Calculated properties

We ran r²SCAN+rVV10 on amorphous germanium-antimony-selenium-sulfur (20 at.% Ge, 15 at.% Sb, 60 at.% Se and 5 at.% S) (remark: a learned potential made the glass) and found that its volumetric mass density is 4.469 g/cm^3, its E is 16.6 GPa, its average CN is 2.60, its mean nearest-neighbour bond distance is 2.462 Å and its formation energy relative to the pure elements is -0.204 eV/atom.